First-principles data

We ran rev-vdW-DF2 on the reaction Ir(hfac)(CO)2(g) + 7/4 O2(g) → Ir(s) + CF3CHO(g) + 3/2 CF2O(g) + 3/2 CO2(g) + 2 CO(g) (hfac: hexafluoroacetylacetonate) (remark: this method missed its lab check, putting depositions too far uphill) and found that its electronic reaction energy is -5.24 eV, its reaction free energy with each gas at 1 bar (200 °C) is -7.95 eV, its reaction free energy with each gas at 1 bar (300 °C) is -8.47 eV and its reaction free energy with each gas at 1 bar (400 °C) is -8.99 eV.
We ran rev-vdW-DF2 on the reaction 2 Mo(N(CH3)2)4(g) + (CH3)2NNH2(g) → Mo2N(s) + 11/2 HN(CH3)2(g) + 7/2 CH3NCH2(g) (remark: this method missed its lab check, putting depositions too far uphill) and found that its electronic reaction energy is -0.81 eV, its reaction free energy with each gas at 1 bar (200 °C) is -5.64 eV, its reaction free energy with each gas at 1 bar (300 °C) is -6.58 eV and its reaction free energy with each gas at 1 bar (400 °C) is -7.51 eV.
We ran optB88-vdW//rev-vdW-DF2 on the reaction Ni(Me-amd)2(g) → Ni(s) + 2 C2H4(g) + 4 HCN(g) + 3 H2(g) (Me-amd: N,N'-dimethylacetamidinate) (remark: this method missed its lab check, putting depositions too far uphill) and found that its electronic reaction energy is 6.81 eV, its reaction free energy with each gas at 1 bar (200 °C) is 0.23 eV, its reaction free energy with each gas at 1 bar (300 °C) is -0.91 eV and its reaction free energy with each gas at 1 bar (400 °C) is -2.06 eV.
We ran RPBE//rev-vdW-DF2 on the reaction CoH(PF3)4(g) + (CH3)3CNH2(g) → Co(s) + 4 PF3(g) + 1/4 C2H4(g) + HCN(g) + 5/2 CH4(g) (remark: this method missed its lab check, putting depositions too far uphill) and found that its electronic reaction energy is 1.91 eV, its reaction free energy with each gas at 1 bar (200 °C) is -2.84 eV, its reaction free energy with each gas at 1 bar (300 °C) is -3.73 eV and its reaction free energy with each gas at 1 bar (400 °C) is -4.60 eV.
When the reaction CoCp2(g) + 2 SiH4(g) → CoSi2(s) + 5 C2H2(g) + 4 H2(g) is calculated with rev-vdW-DF2 (remark: this method missed its lab check, putting depositions too far uphill), the electronic reaction energy is 8.35 eV, the reaction free energy with each gas at 1 bar (200 °C) is 3.71 eV, the reaction free energy with each gas at 1 bar (300 °C) is 2.86 eV and the reaction free energy with each gas at 1 bar (400 °C) is 1.98 eV.
When the reaction TiCpCl3(g) + 4/3 NH3(g) → TiN(s) + CpH(g) + 1/6 N2(g) + 3 HCl(g) is calculated with optB88-vdW//rev-vdW-DF2 (remark: this method missed its lab check, putting depositions too far uphill), the electronic reaction energy is 2.24 eV, the reaction free energy with each gas at 1 bar (200 °C) is 0.80 eV, the reaction free energy with each gas at 1 bar (300 °C) is 0.57 eV and the reaction free energy with each gas at 1 bar (400 °C) is 0.35 eV.
When the reaction TiCpCl3(g) + 7/6 Si3H8(g) → TiSi2(s) + 3/2 SiCl2(g) + 5/2 C2H2(g) + 14/3 H2(g) is calculated with optB88-vdW//rev-vdW-DF2 (remark: this method missed its lab check, putting depositions too far uphill), the electronic reaction energy is 7.88 eV, the reaction free energy with each gas at 1 bar (200 °C) is 3.38 eV, the reaction free energy with each gas at 1 bar (300 °C) is 2.55 eV and the reaction free energy with each gas at 1 bar (400 °C) is 1.72 eV.
We ran r2SCAN+rVV10//rev-vdW-DF2 on the reaction 5 TaI5(g) + 6 NH3(g) → Ta5N6(s) + 9 H2(g) + 25/2 I2(g) (remark: this method missed its lab check, putting depositions too far uphill) and found that its electronic reaction energy is 9.86 eV, its reaction free energy with each gas at 1 bar (200 °C) is 2.55 eV, its reaction free energy with each gas at 1 bar (300 °C) is 1.47 eV and its reaction free energy with each gas at 1 bar (400 °C) is 0.39 eV.
We ran RPBE//rev-vdW-DF2 on the reaction Ni(iPr-amd)2(g) + 1/2 [Al(N(CH3)2)3]2(g) → NiAl(s) + 2 CH3CH(CH3)NC(CH3)NC(CH3)CH3(g) + 3/2 HN(CH3)2(g) + 3/2 CH3NCH2(g) + H2(g) (iPr-amd: N,N'-diisopropylacetamidinate) (remark: this method missed its lab check, putting depositions too far uphill) and found that its electronic reaction energy is 1.05 eV, its reaction free energy with each gas at 1 bar (200 °C) is -3.19 eV, its reaction free energy with each gas at 1 bar (300 °C) is -3.97 eV and its reaction free energy with each gas at 1 bar (400 °C) is -4.74 eV.
We ran r2SCAN+rVV10//rev-vdW-DF2 on the reaction WCl5(g) + 5/2 CH3CH(CH3)OH(g) → W(s) + 5/2 CH3C(CH3)O(g) + 5 HCl(g) (remark: this method missed its lab check, putting depositions too far uphill) and found that its electronic reaction energy is 2.90 eV, its reaction free energy with each gas at 1 bar (200 °C) is -0.46 eV, its reaction free energy with each gas at 1 bar (300 °C) is -1.03 eV and its reaction free energy with each gas at 1 bar (400 °C) is -1.61 eV.
We ran optB88-vdW//rev-vdW-DF2 on the reaction 19 TaN(s) + Ta(N(CH3)2)5(g) → 4 Ta5N6(s) + 5/2 C(s) + 15/2 CH4(g) (remark: this method missed its lab check, putting depositions too far uphill) and found that its electronic reaction energy is -8.13 eV, its reaction free energy with each gas at 1 bar (200 °C) is -13.25 eV, its reaction free energy with each gas at 1 bar (300 °C) is -14.15 eV and its reaction free energy with each gas at 1 bar (400 °C) is -15.03 eV.
We ran optB88-vdW//rev-vdW-DF2 on the reaction Rh(Me-amd)(CO)2(g) + O2(g) → Rh(s) + CH3NC(CH3)NCH2(g) + 2 CO2(g) + 1/2 H2(g) (Me-amd: N,N'-dimethylacetamidinate) (remark: this method missed its lab check, putting depositions too far uphill) and found that its electronic reaction energy is -3.85 eV, its reaction free energy with each gas at 1 bar (200 °C) is -4.74 eV, its reaction free energy with each gas at 1 bar (300 °C) is -4.90 eV and its reaction free energy with each gas at 1 bar (400 °C) is -5.07 eV.
When the reaction NbH3Cp2(g) + 4 SiH3Cl(g) → NbSi2(s) + 2 CpH(g) + 2 SiH2Cl2(g) + 9/2 H2(g) is calculated with rev-vdW-DF2 (remark: this method missed its lab check, putting depositions too far uphill), the electronic reaction energy is -0.99 eV, the reaction free energy with each gas at 1 bar (200 °C) is -3.03 eV, the reaction free energy with each gas at 1 bar (300 °C) is -3.44 eV and the reaction free energy with each gas at 1 bar (400 °C) is -3.85 eV.
We ran optB88-vdW//rev-vdW-DF2 on the reaction 5 MoH2Cp2(g) + 3 SiCl4(g) + 28/3 H2(g) → Mo5Si3(s) + 50/3 CH3CCH(g) + 12 HCl(g) (remark: this method missed its lab check, putting depositions too far uphill) and found that its electronic reaction energy is 27.36 eV, its reaction free energy with each gas at 1 bar (200 °C) is 15.92 eV, its reaction free energy with each gas at 1 bar (300 °C) is 13.49 eV and its reaction free energy with each gas at 1 bar (400 °C) is 11.08 eV.
We ran rev-vdW-DF2 on the reaction MoO2I2(g) → Mo(s) + I2(g) + O2(g) (remark: this method missed its lab check, putting depositions too far uphill) and found that its electronic reaction energy is 5.44 eV, its reaction free energy with each gas at 1 bar (200 °C) is 4.85 eV, its reaction free energy with each gas at 1 bar (300 °C) is 4.74 eV and its reaction free energy with each gas at 1 bar (400 °C) is 4.62 eV.
When the reaction Ru(CH2CHCHCH2)(PhEt)(g) + 4 HCHO(g) → Ru(s) + 6 C2H2(g) + 4 CO(g) + 6 H2(g) (PhEt: ethylbenzene) is calculated with rev-vdW-DF2 (remark: this method missed its lab check, putting depositions too far uphill), the electronic reaction energy is 15.60 eV, the reaction free energy with each gas at 1 bar (200 °C) is 6.28 eV, the reaction free energy with each gas at 1 bar (300 °C) is 4.67 eV and the reaction free energy with each gas at 1 bar (400 °C) is 3.05 eV.
When the reaction Cu(P(CH3)3)Cp(g) + 7/20 H2O(g) → Cu(s) + 19/20 CpH(g) + P(CH3)3(g) + 1/10 CO2(g) + 3/20 CO(g) is calculated with rev-vdW-DF2 (remark: this method missed its lab check, putting depositions too far uphill), the electronic reaction energy is -0.05 eV, the reaction free energy with each gas at 1 bar (200 °C) is -0.64 eV, the reaction free energy with each gas at 1 bar (300 °C) is -0.74 eV and the reaction free energy with each gas at 1 bar (400 °C) is -0.85 eV.
When the reaction MoOCl4(g) + 3 SiH3CH3(g) → MoSi2(s) + SiCl4(g) + CO(g) + 6 H2(g) + 2 CH3(g) is calculated with rev-vdW-DF2 (remark: this method missed its lab check, putting depositions too far uphill), the electronic reaction energy is 2.77 eV, the reaction free energy with each gas at 1 bar (200 °C) is -1.19 eV, the reaction free energy with each gas at 1 bar (300 °C) is -1.87 eV and the reaction free energy with each gas at 1 bar (400 °C) is -2.57 eV.
When the reaction NiCp(NO)(g) + 1/2 Si2H6(g) → NiSi(s) + 4/5 CpH(g) + CO(g) + 1/10 H2(g) + NH3(g) is calculated with r2SCAN+rVV10//rev-vdW-DF2 (remark: this method missed its lab check, putting depositions too far uphill), the electronic reaction energy is -3.12 eV, the reaction free energy with each gas at 1 bar (200 °C) is -3.93 eV, the reaction free energy with each gas at 1 bar (300 °C) is -4.12 eV and the reaction free energy with each gas at 1 bar (400 °C) is -4.31 eV.
We ran RPBE//rev-vdW-DF2 on the reaction Rh(CH2CHCH2)3(g) + Al(CH3)3(g) → RhAl(s) + 5/2 CH3CHCH2(g) + 9/4 C2H4(g) (remark: this method missed its lab check, putting depositions too far uphill) and found that its electronic reaction energy is -2.68 eV, its reaction free energy with each gas at 1 bar (200 °C) is -4.63 eV, its reaction free energy with each gas at 1 bar (300 °C) is -5.03 eV and its reaction free energy with each gas at 1 bar (400 °C) is -5.42 eV.
We ran optB88-vdW//rev-vdW-DF2 on the reaction PtF6(g) + 3 CH3CH(CH3)OH(g) → Pt(s) + 3 CH3C(CH3)O(g) + 6 HF(g) (remark: this method missed its lab check, putting depositions too far uphill) and found that its electronic reaction energy is -6.19 eV, its reaction free energy with each gas at 1 bar (200 °C) is -10.14 eV, its reaction free energy with each gas at 1 bar (300 °C) is -10.89 eV and its reaction free energy with each gas at 1 bar (400 °C) is -11.64 eV.
We ran rev-vdW-DF2 on the deposition of ZrSi2(s) from ZrBr4(g) and 4 SiH4(g), releasing 2 SiBr2(g) and 8 H2(g) (remark: this method missed its lab check, putting depositions too far uphill) and found that its electronic reaction energy is 2.66 eV, its reaction free energy with each gas at 1 bar (200 °C) is -0.37 eV, its reaction free energy with each gas at 1 bar (300 °C) is -0.94 eV and its reaction free energy with each gas at 1 bar (400 °C) is -1.52 eV.
When the reaction 3 MoF6(g) + 7 SiH3CH3(g) → Mo3Si(s) + 6 SiF3CH3(g) + 21/2 H2(g) + CH3(g) is calculated with r2SCAN+rVV10//rev-vdW-DF2 (remark: this method missed its lab check, putting depositions too far uphill), the electronic reaction energy is -21.10 eV, the reaction free energy with each gas at 1 bar (200 °C) is -25.36 eV, the reaction free energy with each gas at 1 bar (300 °C) is -26.17 eV and the reaction free energy with each gas at 1 bar (400 °C) is -26.99 eV.
When the reaction 2 Ni(tmeda)Cl2(g) + 13/3 Al(CH3)3(g) → Ni2Al3(s) + 4/3 AlCl3(g) + 2 tmeda(g) + 13/4 C2H4(g) + 13/2 CH4(g) (tmeda: tetramethylethylenediamine) is calculated with rev-vdW-DF2 (remark: this method missed its lab check, putting depositions too far uphill), the electronic reaction energy is -6.89 eV, the reaction free energy with each gas at 1 bar (200 °C) is -10.34 eV, the reaction free energy with each gas at 1 bar (300 °C) is -11.02 eV and the reaction free energy with each gas at 1 bar (400 °C) is -11.68 eV.
We ran r2SCAN+rVV10//rev-vdW-DF2 on the reaction 1/2 [CoCl2]2(g) + 5/3 SiH3N(CH3)2(g) → CoSi(s) + 2/3 SiCl3N(CH3)2(g) + CH3NCH2(g) + 3 H2(g) (remark: this method missed its lab check, putting depositions too far uphill) and found that its electronic reaction energy is -1.67 eV, its reaction free energy with each gas at 1 bar (200 °C) is -3.04 eV, its reaction free energy with each gas at 1 bar (300 °C) is -3.27 eV and its reaction free energy with each gas at 1 bar (400 °C) is -3.51 eV.
When the reaction 151/5 CuAl(s) + Cu(hfac)(cod)(g) → 52/15 Cu9Al4(s) + 2/3 Al2O3(s) + 13/4 Al4C3(s) + 2 AlF3(s) + 13/4 CH4(g) (cod: 1,5-cyclooctadiene, hfac: hexafluoroacetylacetonate) is calculated with RPBE//rev-vdW-DF2 (remark: this method missed its lab check, putting depositions too far uphill), the electronic reaction energy is -22.16 eV, the reaction free energy with each gas at 1 bar (200 °C) is -23.22 eV, the reaction free energy with each gas at 1 bar (300 °C) is -23.32 eV and the reaction free energy with each gas at 1 bar (400 °C) is -23.45 eV.